According to G0W0@r2SCAN, fergusonite NbO4Y (No. 15) has an offset of the lowest direct bandgap above the fundamental bandgap in one-shot GW before excitonic corrections of 0.13 eV.

According to G0W0@r2SCAN, B2F10Si (No. 119) has an offset of the lowest direct bandgap above the fundamental bandgap in one-shot GW before excitonic corrections of 0.00 eV.

At the G0W0@r2SCAN level, Mg4Nb2O9 (P-3c1) shows an offset of the lowest direct bandgap above the fundamental bandgap in one-shot GW before excitonic corrections of 0.00 eV.

According to G0W0@r2SCAN, CdGaAlS4 (I-4) has an offset of the lowest direct bandgap above the fundamental bandgap in one-shot GW before excitonic corrections of 0.02 eV.

At the G0W0@r2SCAN level, Ba10O24P6S (No. 147) shows an offset of the lowest direct bandgap above the fundamental bandgap in one-shot GW before excitonic corrections of 0.00 eV.

According to G0W0@r2SCAN, CaNNbO2 (No. 26) has an offset of the lowest direct bandgap above the fundamental bandgap in one-shot GW before excitonic corrections of 0.00 eV.

At the G0W0@r2SCAN level, scheelite-type O4VY shows an offset of the lowest direct bandgap above the fundamental bandgap in one-shot GW before excitonic corrections of 0.00 eV.

According to G0W0@r2SCAN, AlF2MgO4P (No. 33) has an offset of the lowest direct bandgap above the fundamental bandgap in one-shot GW before excitonic corrections of 0.00 eV.

At the G0W0@r2SCAN level, calcite-type AlBO3 shows an offset of the lowest direct bandgap above the fundamental bandgap in one-shot GW before excitonic corrections of 0.13 eV.

According to G0W0@r2SCAN, NaAlVO4F (C2/c) has an offset of the lowest direct bandgap above the fundamental bandgap in one-shot GW before excitonic corrections of 0.15 eV.

At the G0W0@r2SCAN level, CaHg3As6O18Br2 (P1) shows an offset of the lowest direct bandgap above the fundamental bandgap in one-shot GW before excitonic corrections of 0.07 eV.

At the G0W0@r2SCAN level, C28H30O2N8Se8S4 (No. 2) shows an offset of the lowest direct bandgap above the fundamental bandgap in one-shot GW before excitonic corrections of 0.13 eV.